Computed values

DFT-PBE run on H5 K2 N1 (P3m1, no. 156) finished: density = 1.27 g/cc, formation energy with respect to competing phases = 49 meV atom⁻¹, cohesive energy = 2.51 eV per atom
r²SCAN+rVV10 run on Cu2 Ga1 Te3 (Imm2, no. 44) finished: density = 6.16 g/cc, formation energy with respect to competing phases = -2 meV atom⁻¹, cohesive energy = 3.37 eV per atom, DOS at the Fermi level = 0.42 per eV per atom